| crystal | space group | method | computed bandgap energy [eV] |
|---|---|---|---|
| C38H52N2O2 | P-1 | HSE06+D3 | 2.8 |